| compound | symmetry | system | theory | remark | IP [eV] |
|---|---|---|---|---|---|
| tetragonal Cs$_{4}$RuO$_{4}$ | I4/m, #87 | (001) surface, 11.8-Å-thick slab | BEEF-vdW | not the ground state | 2.08 |